Calculated properties

Compound; Case; Method; Remark; Result
the gas-phase ligand exchange Ir(EtCp)(cod) + AlCl3 → Ir(cod)Cl + Al(EtCp)Cl2; cod: 1,5-cyclooctadiene; PW6B95-D3(BJ)//ωB97X-D3(BJ); not checked against measurements; reaction enthalpy at 298 K 141.0 kJ/mol
Ge-doped BP (F-43m, 6.7×10²⁰ cm⁻³, 1.56% of P sites substituted); without spin-orbit coupling, periodic arrangement of neutral dopant atoms, undoped bulk r2SCAN cell dimensions; r2SCAN; not checked against measurements; number of free holes per dopant 1